compound & system & functional & remark & Fermi level position with respect to the valence band edge (E$_{F}$ − E$_{v}$) [eV] & increase in the optical gap ΔE$_{g}$,opt [eV] & electron conductivity effective mass [m0] & bare free-carrier plasmon energy [eV] \\
\hline
Zn$_{2}$SnO$_{4}$ (P$_{4122}$) doped with W on 3.12% of the Zn sites (7.7×10²⁰ cm⁻³) & periodic array of neutral dopants, site beside 6 O, at the undoped r2SCAN lattice, site symmetry 2, no spin-orbit coupling & r2SCAN & the same calculation in HSE06 missed its lab check & 2.971 & 0.958 & 0.410 & 1.61 \\